DFT (LDA) gives a (11-20)-oriented rhombohedral WSiC2 surface (R3m, rhombohedral) (9.3-Å-thick slab) (remark: doubtful: it includes the strain energy of another functional's geometry) a surface energy of 2.29 J m⁻².
DFT-PBE gives a (111)-oriented L12 In3Sc surface (7.7-Å-thick slab) (remark: doubtful: it includes the strain energy of another functional's geometry) a surface energy of 0.56 J m⁻².
DFT-r2SCAN predicts that the (001) surface of HfGe2 (Cmcm) (7.4 Å film) (remark: doubtful: it includes the strain energy of another functional's geometry) has a surface energy of 1.17 J m⁻².
PET-OMat-S (machine-learned potential) gives a (11-20)-oriented trigonal BiAl3AsSb surface (P3m1, trigonal) (6.4-Å-thick slab) a surface energy of 0.47 J m⁻².
DFT-r2SCAN predicts that a (100)-oriented tetragonal ZrCo2Si2 surface (I4/mmm, tetragonal) (7.4-Å-thick slab) (remark: doubtful: it includes the strain energy of another functional's geometry) has a surface energy of 2.83 J m⁻².
DFT-PBEsol predicts that a (001)-oriented C54-TiSi2 surface (10.6-Å-thick slab) has a surface energy of 2.13 J m⁻².
DFT-PBEsol predicts that a (010)-oriented monoclinic InYB2N4 surface (Cm, monoclinic) (4.3-Å-thick slab) (remark: doubtful: it includes the strain energy of another functional's geometry) has a surface energy of 1.51 J m⁻².
DFT-PBEsol gives the (110) surface of B2 RuAl (Pm-3m) (6.3 Å film) a surface energy of 2.50 J m⁻².
DFT-PBE predicts that a (001)-oriented tetragonal WCaO4 surface (I41/a, tetragonal) (8.6-Å-thick slab) has a surface energy of 0.41 J m⁻².
DFT (LDA) gives a (001)-oriented tetragonal Sc5N4P surface (I4/m, tetragonal) (4.8-Å-thick slab) (remark: doubtful: it includes the strain energy of another functional's geometry) a surface energy of 0.95 J m⁻².
DFT-r2SCAN gives the (001) surface plane of rammelsbergite (NiAs2) (5.4-Å-thick slab) a surface energy of 1.21 J m⁻².
RPBE gives the (100) surface of rutile GeO2 (P42/mnm) (4.5 Å film) (remark: doubtful: it includes the strain energy of another functional's geometry) a surface energy of 0.48 J m⁻².
SevenNet-0 (machine-learned potential) predicts that a (10-10)-oriented rhombohedral AlCo surface (R-3m, rhombohedral) (4.7-Å-thick slab) has a surface energy of 1.73 J m⁻².
PW91 gives the (100) surface of TiNbB2 (Pmn21) (9.3 Å film) (remark: doubtful: it includes the strain energy of another functional's geometry) a surface energy of 3.29 J m⁻².
DFT-PBEsol predicts that the (100) surface of Cu2Sb-type MnAlGe (P4/nmm) (7.7 Å film) has a surface energy of 1.68 J m⁻².
DFT (LDA) predicts that a (001)-oriented monoclinic Al2Ga surface (C2/c, monoclinic) (9.2-Å-thick slab) (remark: doubtful: it includes the strain energy of another functional's geometry) has a surface energy of 0.87 J m⁻².
DFT-PBEsol gives the (010) surface of Sc2InY2N5 (Immm) (9.3 Å film) a surface energy of 1.08 J m⁻².
DFT (LDA) predicts that the (111) surface of purple plague (Al2Au) (Fm-3m) (10.4 Å film) (remark: doubtful: it includes the strain energy of another functional's geometry) has a surface energy of 1.26 J m⁻².
DFT-PBE gives the (110) surface of ZrTiSi4 (F222) (6.4 Å film) a surface energy of 1.95 J m⁻².
MACE-MPA-0 (machine-learned potential) predicts that the (11-20) surface of h-MgO (P63/mmc) (10.5 Å film) has a surface energy of 1.08 J m⁻². Experiment gives MgO (Fm-3m) a mean surface energy of 1 J/m² (298 K).
DFT-PBE predicts that a (010)-oriented orthorhombic GaIn2P2As surface (Imm2, orthorhombic) (8.3-Å-thick slab) has a surface energy of 0.56 J m⁻².
MACE-MPA-0 (machine-learned potential) gives a (100)-oriented orthorhombic Si2CGe surface (Pmn21, orthorhombic) (10.0-Å-thick slab) a surface energy of 0.78 J m⁻².
AM05 gives the (001) surface of α-Sr2VO4 (I4/mmm) (12.6 Å film) (remark: doubtful: it includes the strain energy of another functional's geometry) a surface energy of 0.69 J m⁻².
DFT-PBEsol predicts that the (100) surface of TiMo2RuN2 (Imm2) (4.2 Å film) has a surface energy of 1.96 J m⁻².